When cubic BaO$_6$ScSrTi (space group F$\bar{4}$3m, no. 216) is calculated with DFT (PBEsol), the volume is 13 A^3/atom.
When monoclinic AgBiCa$_2$S$_4$ (space group P2/m, no. 10) is calculated with PET-OMAD-S (machine-learned potential), the volume is 22 A^3/atom.